Calculated properties

TiTaNbMo6 (P312), -0.75% biaxial strain in the (0001) plane
functional: v2-sregTM
average DOS within approximately ±0.2 eV of the Fermi level: 0.676 states/eV per atom

Sr2RhCoSi2 (strontium rhodium cobalt silicide) (P-4m2), biaxial ε_∥ = +3.6%, (001) plane
functional: HSE06
average DOS within approximately ±0.2 eV of the Fermi level: 0.373 states/eV per atom